Calculated properties

With PBEsol on r2SCAN+rVV10 geometries, we obtain for substitutional Gd on the Hf site with a paired O vacancy at the 180° domain boundary on the (010) plane in polar Pca2₁ Hf0.5Zr0.5O2 (Pbca-like DW, reversed tetragonal mode, in-register polar layers, c-layered cations, q = +1, pair at nonpolar parent positions (0, 0, 0) and (0.25, -0.25, -0.25), O site (CN = 3), ADW = 53 Å² per pair, DW motion via the through-cation-plane O path) (remark: not checked against measurements) a DW migration barrier, defect-free, same wall area of 0.729 eV.
Calculations on polar orthorhombic Hf0.5Zr0.5O2 (S.G. 29, Pca21), 3.12% O site vacancies, uncompensated ((111) growth plane, 0% biaxial strain, disorder represented by a single quasi-random Hf16Zr16O62 supercell) with DFT (PBEsol) (remark: not checked against measurements) yield an average clamped static dielectric constant of 24.2, an out-of-plane static dielectric constant at fixed strain of 24.2, a ⟨ε∞⟩ of 5.81, an εaa(0) at fixed strain, a being the long axis of 21.7, a κ along b (static, fixed strain) of 26.5 and a static k value along the polar c axis at fixed strain of 24.4.
With ωB97M-V//ωB97X-D3(BJ), we obtain for the dissociative attachment process e + SeOF3 → O + SeF3⁻ in the gas phase (remark: not checked against measurements) a thermochemical threshold at 0 K of -0.60 eV.
Calculations on monoclinic (P21/c) ZrO2 with Si on 6.25% of the cation sites (clamped to the polar phase's (111) plane at +1% biaxial strain, in its own lowest orientation, one quasi-random Zr30Si2O64 cell) with DFT (PBEsol) (remark: not checked against measurements; the monoclinic phase is strongly distorted) yield an average clamped static dielectric constant of 30.4, a static relative permittivity perpendicular to the film, strain fixed, long axis ~55° and twofold axis ~55° from the normal, normal in its acute angle of 23.8, a ⟨ε∞⟩ of 5.18, a lowest principal low-frequency permittivity at constant strain, electronic plus ionic of 19.4, an intermediate principal low-frequency dielectric constant at constant strain, ionic plus electronic of 26.9 and an ε_max^S (static, largest principal value) of 44.9.